Simulation summary

r2SCAN meta-GGA gives P replacing Al at the Σ7 (321) symmetric tilt boundary about [-111] in CsCl-type RuAl (substituting on the most compressed Al site, one solute atom per 1.00 nm²) (remark: not checked against measurements) a segregation energy from substitutional solution in the RuAl bulk (negative when the solute is bound) of -0.58 eV.